monoclinic (P21/c) ZrO2 with Si on 6.25% of the cation sites and uncompensated vacancies on 3.12% of the O sites, stress-free, one quasi-random Zr30Si2O62 cell | r2SCAN (remark: not checked against measurements) | direction-averaged clamped-strain static permittivity: 20.5 | ε∞ (mean): 5.19 | ε_min^S (static, smallest principal value): 16.7 | intermediate principal value of the clamped static dielectric tensor: 20.1 | maximum principal value of the clamped static dielectric tensor (constant strain): 24.7
m-ZrO2 (space group P21/c) with substitutional Y at 6.25% and Si at 3.12% of cation sites plus charge-compensating vacancies at 1.56% of O sites, stress-free, one quasi-random Zr29Y2SiO63 cell | HSE06 | direction-averaged clamped-strain static permittivity: 18.9 | ε_min^S (static, smallest principal value): 16.5 | intermediate principal value of the clamped static dielectric tensor: 18.9 | maximum principal value of the clamped static dielectric tensor (constant strain): 21.4
charge-compensated Gd/Ce co-doped polar orthorhombic HfO2 (Pca2_1) with Gd on 6.25% and Ce on 3.12% of cation sites and vacancies on 1.56% of O sites, stress-free, one quasi-random Hf29Gd2CeO63 cell | HSE06 | direction-averaged clamped-strain static permittivity: 21.8 | κ along the long axis a (static, fixed strain): 19.1 | low-frequency dielectric constant along [010], clamped cell: 23.0 | εcc(0) at fixed strain, c being the polar axis: 23.2
periodic (001) heterostructure of rutile-structured TiO2 and ZrO2, 2 and 1 cation planes in turn, stress-free, space group C2/c, the ideal rutile cell's axes a ≤ b, single domain at 0 K and fixed strain | PBEsol (remark: the same calculation in r2SCAN+rVV10 missed its lab check; the rutile cell can't hold a distortion that may lower it; undoped rutile TiO2 comes out much too soft) | average total (electronic + ionic) dielectric constant: 130 | out-of-plane static dielectric constant: 112 | εa(0): 139 | zero-frequency dielectric constant for E ∥ b: 139 | static relative permittivity along the c axis: 112
cation-anion co-doped m-Hf0.5Zr0.5O2 (P21/c), La on 3.12% of cation sites, F on 1.56% of anion sites, stress-free, one quasi-random Zr16Hf15LaO63F cell | HSE06 | direction-averaged clamped-strain static permittivity: 18.5 | ε_min^S (static, smallest principal value): 15.5 | intermediate principal value of the clamped static dielectric tensor: 19.2 | maximum principal value of the clamped static dielectric tensor (constant strain): 20.7
La-doped polar orthorhombic HfO2 (Pca2₁) with La on 6.25% of cation sites and charge-compensating vacancies on 1.56% of O sites, (001) film at +2% biaxial strain, one quasi-random Hf30La2O63 cell | r2SCAN (remark: not checked against measurements) | direction-averaged clamped-strain static permittivity: 26.0 | out-of-plane static dielectric constant at fixed strain: 27.0 | ε∞ (mean): 4.65 | κ along the long axis a (static, fixed strain): 21.7 | low-frequency dielectric constant along [010], clamped cell: 29.1 | εcc(0) at fixed strain, c being the polar axis: 27.0
Mg-doped m-HfO2 (P21/c), 3.12 cat% Mg, with 1.56% compensating O vacancies, clamped to the polar phase's (001) plane at +1% biaxial strain, in its own lowest orientation, one quasi-random Hf31MgO63 cell | PBEsol (remark: not checked against measurements) | direction-averaged clamped-strain static permittivity: 18.6 | static ε^S33 in the film frame, long axis along the normal and twofold axis in the plane: 15.5 | ε∞ (mean): 4.90 | ε_min^S (static, smallest principal value): 15.3 | intermediate principal value of the clamped static dielectric tensor: 20.1 | maximum principal value of the clamped static dielectric tensor (constant strain): 20.4
Sr-doped m-HfO2 (P21/c), 3.12 cat% Sr, with 1.56% compensating O vacancies, clamped to the polar phase's (001) plane at +3% biaxial strain, in its own lowest orientation, one quasi-random Hf31SrO63 cell | r2SCAN (remark: not checked against measurements) | direction-averaged clamped-strain static permittivity: 18.4 | out-of-plane static dielectric constant at constant strain, long and twofold axes lying in the film plane: 19.9 | ε∞ (mean): 4.48 | ε_min^S (static, smallest principal value): 15.8 | intermediate principal value of the clamped static dielectric tensor: 19.4 | maximum principal value of the clamped static dielectric tensor (constant strain): 20.1